{"compound": "Ti₅ZnAl₂", "space_group": "I4/mmm", "method": "r2SCAN", "bulk modulus [GPa]": 91}
{"compound": "GdCo₃B₂", "space_group": "P6/mmm", "method": "r2SCAN", "bulk modulus [GPa]": 203}
{"compound": "Ti₂InSn", "space_group": "P4/mmm", "method": "r2SCAN", "bulk modulus [GPa]": 92}
{"compound": "potarite (PdHg)", "space_group": "P4/mmm", "method": "r2SCAN", "bulk modulus [GPa]": 130}
{"compound": "C₁₈H₁₆Cl₂N₄O₂S₂", "space_group": "P1̄", "method": "r2SCAN+rVV10", "bulk modulus [GPa]": 14}
{"compound": "MnPt₅Cu₂", "space_group": "I4/mmm", "method": "r2SCAN", "bulk modulus [GPa]": 219}
{"compound": "Sc₃Pd₄In", "space_group": "P4/mmm", "method": "r2SCAN", "bulk modulus [GPa]": 124}
{"compound": "Sc2Ni3Si", "space_group": "P63/mmc", "method": "r2SCAN", "bulk modulus [GPa]": 156}
{"compound": "Sr2Pd3PtSi4", "space_group": "P-4m2", "method": "r2SCAN", "bulk modulus [GPa]": 103}
{"compound": "Sr₂SeF₂", "space_group": "I4/mmm", "method": "r2SCAN", "bulk modulus [GPa]": 55}
{"compound": "Tm₂OsB₆", "space_group": "Pbam", "method": "r2SCAN", "bulk modulus [GPa]": 227}
{"compound": "Gd₂Cu(SO₄)₂(TeO₃)₂", "space_group": "P1̄", "method": "r2SCAN", "bulk modulus [GPa]": 56}
{"compound": "ScZr₂Cu₃Al₃", "space_group": "Amm2", "method": "r2SCAN", "bulk modulus [GPa]": 123}
{"compound": "Pd₆Cu₃Ag₂", "space_group": "R3̄m", "method": "r2SCAN", "bulk modulus [GPa]": 161}
{"compound": "Sc₂AgGe₂", "space_group": "P4/mbm", "method": "r2SCAN", "bulk modulus [GPa]": 97}
{"compound": "Ca₂MgSi₂O₇", "space_group": "P2₁/c", "measured": "Ca2MgSi2O7 (akermanite, normal (N) structure): bulk modulus 93.5 GPa (zero-pressure value from Birch-Murnaghan fit to high-pressure N structure, K' = 4, synchrotron powder diffraction)", "method": "r2SCAN", "bulk modulus [GPa]": 67}
{"compound": "NaGdSe₂", "space_group": "R3̄m", "method": "r2SCAN+rVV10", "bulk modulus [GPa]": 43}
{"compound": "Mg₄Pd₃In", "space_group": "P4/mmm", "method": "r2SCAN", "bulk modulus [GPa]": 85}
{"compound": "Mo2Mn3Ni", "space_group": "P63/mmc", "method": "r2SCAN", "bulk modulus [GPa]": 159}
{"compound": "Sc3SnN", "space_group": "Pm-3m", "method": "r2SCAN", "bulk modulus [GPa]": 116}
{"compound": "Ca₄Ir₇As₆", "space_group": "Im3̄m", "method": "r2SCAN", "bulk modulus [GPa]": 145}
{"compound": "Y2MoO3(SeO3)3", "space_group": "P-1", "method": "r2SCAN", "bulk modulus [GPa]": 82}
{"compound": "SrLa₂YS₄", "space_group": "P2/m", "method": "r2SCAN", "bulk modulus [GPa]": 78}
{"compound": "HgSn₂Bi₂", "space_group": "C2/m", "method": "r2SCAN+rVV10", "bulk modulus [GPa]": 48}